Computed values

VOF2 (P1) / r2SCAN+U / hole effective mass along [1−10] 3.6 m0
SrSb2O6 (P63/mcm) / DFT (r2SCAN) / elastic constant C11 230 GPa / elastic constant C12 115 GPa / elastic constant C13 48.5 GPa / elastic constant C33 119 GPa / elastic constant C44 30.8 GPa
Cr2AlNa3Se6 (C2/m) / DFT (r2SCAN) / N_v at room temperature 5.1e+19 per cm³ / E(VB) − E(VB−1) in the spin channel of the valence-band maximum 0.00 eV / energy spacing ΔE between the α- and β-spin valence-band tops 0.09 eV
Zr2CrFe3 (P63/mmc) / DFT (r2SCAN) / net magnetic moment μ 0.00 μB/atom
Sn2AlAgSr (I-4m2) / DFT (r2SCAN) / C_abs/V of a small sphere in water (400–700 nm) 12 μm²/μm³ / C_abs/V of a small sphere in water (700–1350 nm) 5.8 μm²/μm³
Ca2MgFe(CO3)4 (P-1) / r2SCAN+U / bulk modulus B_0 100 GPa
Al6CuMn5 (Cmmm) / DFT (r2SCAN) / bulk modulus B_0 102 GPa
AlPt6Ge (I-42m) / DFT (r2SCAN) / n(Pt 5d) per atom summed over filled states 9.0 / centre of gravity of the occupied Pt 5d states with respect to the Fermi energy -3.54 eV / n(Al 3p) per atom summed over filled states 2.1 / centre of gravity of the occupied Al 3p states with respect to the Fermi energy -4.91 eV / n(Ge 4s) per atom summed over filled states 1.5 / centre of gravity of the occupied Ge 4s states with respect to the Fermi energy -9.60 eV
Mg3KRb2H9 (R-3m) / DFT (r2SCAN) / effective mass of conduction electrons within the a–b plane 0.40 m0 / electron effective mass along [001] 0.47 m0
Bi2TlRb3Se6 (C2/m) / r2SCAN+rVV10 / average Bader volume of Rb 28.5 Å³ / average Bader volume of Tl 22.0 Å³ / average Bader volume of Bi 24.1 Å³ / average Bader volume of Se 36.4 Å³
Sr2PtAs2 (C2/m) / r2SCAN+rVV10 / L* 66 / CIELAB a* 2 / CIELAB b* (+ yellow, − blue) -3 / C* value in CIELAB color space 4
GaRh2SrGe (P4/nmm) / DFT (r2SCAN) / elastic constant C11 172 GPa / elastic constant C12 77.6 GPa / elastic constant C13 95.0 GPa / elastic constant C33 158 GPa / elastic constant C44 47.6 GPa / elastic constant C66 51.0 GPa
AlZr3Hf3Sb2 (P-62m) / DFT (r2SCAN) / resistivity–mean free path product along the worst axis 86.7 ×10⁻¹⁶ Ω m²
Fe5Ta3B2 (P4/mbm) / DFT (r2SCAN) / ⟨q_Bader⟩(Ta) 1.20 e / ⟨q_Bader⟩(Fe) -0.42 e / ⟨q_Bader⟩(B) -0.75 e
Pb4TlSb3O13 (R3m) / r2SCAN + SOC / r2SCAN-calculated gap including spin-orbit effects 1.59 eV
SnGa3 (Fm-3m) / DFT (r2SCAN) / L* 97 / CIELAB a* 0.00 / CIELAB b* (+ yellow, − blue) 0.00 / C* value in CIELAB color space 0.00
Au4Pt2Ca (I4/mmm) / DFT (r2SCAN) / L* 77 / CIELAB a* 5 / CIELAB b* (+ yellow, − blue) 5 / C* value in CIELAB color space 7
PtTa8 (Fmmm) / DFT (r2SCAN) / density of states at the Fermi energy including spin-orbit interaction 0.84 per eV per atom / cohesive energy per atom with spin-orbit coupling (SOC) 7.43 eV/atom
BeRbH3 (P2_1/c) / DFT (r2SCAN) / ⟨q_Bader⟩(Rb) 0.84 e / ⟨q_Bader⟩(Be) 1.63 e / ⟨q_Bader⟩(H) -0.82 e
Mn7F18 (P-1) / r2SCAN+U / electron band mass 5.20 m0
Mg2Pt3Zn4 (C2/m) / DFT (r2SCAN) / Pt 5d partial density of states at the Fermi level per eV per Pt atom 0.20 / Zn 3d partial density of states at the Fermi level per eV per Zn atom 0.006
InNbTi2 (P4/mmm) / DFT (r2SCAN) / mean imaginary part of the interband dielectric function from 800 to 2500 nm 29
Zn4Ni3 (R-3m) / DFT (r2SCAN) / formation energy from the elements -0.15 eV/atom
NbMnBa2S6 (Fm-3m) / r2SCAN + SOC / magnetocrystalline anisotropy energy per unit volume 0.041 MJ/m³ / anisotropy energy E_ani 0.059 meV per magnetic atom
CuS2 (Pa-3) / DFT (r2SCAN) / ⟨q_Bader⟩(Cu) 0.68 e / ⟨q_Bader⟩(S) -0.34 e
Zn2MgSr (Pnma) / DFT (r2SCAN) / ⟨q_Bader⟩(Sr) 1.34 e / ⟨q_Bader⟩(Mg) 1.23 e / ⟨q_Bader⟩(Zn) -1.29 e
Zn2Au8Mn (C2/m) / r2SCAN + SOC / magnetocrystalline anisotropy energy per unit volume 0.28 MJ/m³ / anisotropy energy E_ani 0.32 meV per magnetic atom / magnetic anisotropy field H_K 2.4 T / magnetic hardness parameter √(K/(μ₀M_s²)) 2.05 / upper limit of the energy product 16 kJ/m³ / spin contribution to the magnetization 0.29 T
AgHf2Sc2 (I4/mmm) / DFT (r2SCAN) / resistivity–mean free path product along the worst axis 20.8 ×10⁻¹⁶ Ω m² / spin polarization of the current -5 %
AlRhHf (Pnma) / DFT (r2SCAN) / n(Hf 5d) per atom summed over filled states 2.9 / centre of gravity of the occupied Hf 5d states with respect to the Fermi energy -2.54 eV / n(Rh 4d) per atom summed over filled states 8.3 / centre of gravity of the occupied Rh 4d states with respect to the Fermi energy -3.31 eV / n(Al 3p) per atom summed over filled states 2.3 / centre of gravity of the occupied Al 3p states with respect to the Fermi energy -3.12 eV
Zr3Ag2In4 (C2/m) / DFT (r2SCAN) / cell volume per atom 21.1 Å³/atom
Ga3IrY3Ge2 (P-62m) / DFT (r2SCAN) / n(Y 4d) per atom summed over filled states 2.1 / centre of gravity of the occupied Y 4d states with respect to the Fermi energy -3.00 eV / n(Ir 5d) per atom summed over filled states 8.0 / centre of gravity of the occupied Ir 5d states with respect to the Fermi energy -3.23 eV / n(Ga 4s) per atom summed over filled states 1.1 / centre of gravity of the occupied Ga 4s states with respect to the Fermi energy -7.33 eV
NpIn3Na4S8 (R-3m) / DFT (r2SCAN) / neptunium site moment 3.65 Bohr magnetons